RbCa4P2As (space group P4/mmm) was studied in r²SCAN, where its hole mass (harmonic mean over directions) equals 0.598 m_e.
MgGa (space group P-6m2) was studied in GGA-PBEsol, where its bulk modulus equals 50 GPa.
Within PET-MAD-S 1.6 (machine-learned potential), Cs2Cu2Cl2IBr (space group Amm2) is found to have a volume of 31.9 Å³/atom.
Within DD-PBE0, half-Heusler HfPtGe (+3.6% [001] uniaxial strain) is found to have a calculated smallest direct gap of 1.322 eV.
Within r²SCAN, Ca4SnTe5 (space group I4/mmm) is found to have a formation energy of -1.58 eV/atom.
SrPdO3 (space group P6322) was studied in HSE, where its calculated band gap equals 3.50 eV.
PbCdSn2Sb4 (space group I-4) (+0.8% biaxial strain in the (001) plane) was studied in r²SCAN, where its density of states within about 0.2 eV of the Fermi level equals 0.297 states/eV per atom, its energy relative to the unstrained cell equals 0.424 meV/atom and its mean in-plane stress, positive in tension equals 0.233 GPa.
Within PET-OMat-S (machine-learned potential), InGaY4N6 (space group Cm) is found to have a bulk modulus of 121 GPa.